GGA-PBEsol run on Ga3In3As4Sb2 (space group P3m1, no. 156) finished: length of lattice vector a = 4.259 Å, length of lattice vector c = 20.99 Å
optB86b-vdW run on NbB2, (11-20) film, about 9 Å thick, with W for the outermost Nb finished: workfunction = 5.48 eV